First-principles data

[r2SCAN meta-GGA] Ca2MgPd3Sn4 (space group P-4m2): atomic volume = 23 Å3/atom
[r2SCAN meta-GGA] Fe4Pd2Pt3 (space group C2/m): atomic volume = 14 Å3/atom
[r²SCAN+rVV10] Cs2InBi2 (space group C2/m): atomic volume = 42 Å3/atom
[r2SCAN meta-GGA] ScIrSb (space group F-43m): atomic volume = 21 Å3/atom
[r2SCAN meta-GGA] Ba2Mg5In3 (space group Ibam): atomic volume = 30 Å3/atom
[r²SCAN+rVV10] Ba2AgAs3 (space group Fmmm): atomic volume = 28 Å3/atom
[r2SCAN meta-GGA] NbMoIrPt (space group Pmmm): atomic volume = 15 Å3/atom
[r2SCAN meta-GGA] MgCu (space group R-3m): atomic volume = 16 Å3/atom
[r2SCAN meta-GGA] Ba3In2Si4 (space group C2/m): atomic volume = 28 Å3/atom
[r²SCAN+rVV10] Rb2PbPuTe4 (space group P2/m): atomic volume = 39 Å3/atom
[r²SCAN+U] Sr8Co4Fe4O23 (space group Imm2): atomic volume = 12 Å3/atom
[r²SCAN+rVV10] Tl6SI2Cl2 (space group C2/m): atomic volume = 33 Å3/atom
[r2SCAN meta-GGA] SrPt2GaSi (space group P4/nmm): atomic volume = 19 Å3/atom
[r2SCAN meta-GGA] Ba3Ag2Ga4 (space group C2/m): atomic volume = 29 Å3/atom
[r²SCAN+rVV10] KLiThBr6 (space group P-31c): atomic volume = 34 Å3/atom
[r²SCAN+rVV10] La2SnTe5 (space group Pbam): atomic volume = 32 Å3/atom
[r²SCAN+rVV10] RhRuTe6 (space group P-1): atomic volume = 25 Å3/atom
[r2SCAN meta-GGA] Y5Pd4Ge6 (space group Immm): atomic volume = 20 Å3/atom
[r2SCAN meta-GGA] KCeP2S6 (space group P21/c): atomic volume = 25 Å3/atom
[r2SCAN meta-GGA] Rb2TlYF6 (space group P21/c): atomic volume = 21 Å3/atom
[r2SCAN meta-GGA] Au5As (space group P4/mmm): atomic volume = 18 Å3/atom
[r2SCAN meta-GGA] Ca2Pt4Zn3Al (space group P-4m2): atomic volume = 18 Å3/atom
[r2SCAN meta-GGA] Sc3MoRu4 (space group P4/mmm): atomic volume = 16 Å3/atom
[r²SCAN+rVV10] Rb2KVS4 (space group Pmmn): atomic volume = 30 Å3/atom